{"compound": "Si₃H₈ on the CH₃O-modified TaSi₂(101̄2) slab (silicon termination, initial CH₃O surface density 7.9 per nm²)", "system": "surface cell area 1.53 nm²", "method": "rev-vdW-DF2", "remark": "the surface itself rearranges; the layer rearranges into a lower form than its reference; an adsorbed state may be short-lived; it may split as it lands; the layer has a lower arrangement that the search missed; the search may have missed a lower arrangement of the layer; may include a further rebuilding of the surface", "longest Si–H bond in the adsorbed species [Å]": 1.50, "internal Si-Si bond length of the adsorbate [Å]": 2.35}
{"compound": "(In, H) co-doped rutile TiO₂ (1 Ti-site In and 1 interstitial H in 16 f.u.)", "system": "stress-free P1 structure, lowest-energy arrangement identified", "method": "r2SCAN+rVV10", "remark": "not checked against measurements; the rutile cell can't hold a distortion that may lower it", "avg. bond distance for Ti [Å]": 1.951, "minimum bond length around Ti [Å]": 1.845, "effective coordination number (ECN) of titanium": 5.8, "maximum atomic displacement of Ti relative to its ideal position [Å]": 0.21, "avg. bond distance for In [Å]": 2.118, "minimum bond length around In [Å]": 2.107}